We ran WC on tetragonal TiWRh2 intermetallic [P4/mmm] and found that its formation energy from the elements is -0.42 eV per atom.
We ran HSE06@PBE on a sheet of InSe (indium selenide) (uniaxially strained in-plane by +1.6%, normal to a shortest lattice vector) and found that its calculated bandgap is 1.88 eV.
We ran DFT-PBE on orthorhombic Ga2S2Se [Imm2] (under biaxial strain of +2.4% in the (100) plane, other dimensions fixed) and found that its calculated minimum direct energy gap is 0.555 eV.
We ran SCAN on orthorhombic Pb3Cl5Br [Cmc21] (P = 4.5 GPa) (remark: doubtful) and found that its average electron effective mass is 0.69 mₑ.
We ran DFT-PBEsol on hexagonal TaNbP2 (tantalum niobium phosphide) [P-6m2] (P = 3 GPa) and found that its average volume per atom is 15.5 Å^3/atom.
When Hf3N2 [R3m] (+0.75% biaxial strain in the (0001) plane) is calculated with DFT-PBE, the mean density of states in a window of roughly ±0.2 eV centred on E_F is 0.615 states/eV per atom, the strain-induced change in total energy is 1.802 meV/atom and the mean in-plane stress σ_∥ (positive = tensile) is 2.688 GPa.
We ran r2SCAN+D3(BJ) on tetragonal NbKO3 (+2.4% strain along the [100] axis, no transverse cell relaxation) and found that its strain-induced change in total energy is 8.515 meV/atom and its uniaxial normal stress (compression negative) is 8.565 GPa.
We ran PET-MAD-S 1.6+D3(BJ) (machine-learned potential) on trigonal Sn4S5Se3 [P3m1] ((0001) plane strained biaxially by -1.5%) and found that its strain-induced change in total energy is 5.149 meV/atom and its mean in-plane stress σ_∥ (positive = tensile) is -2.347 GPa.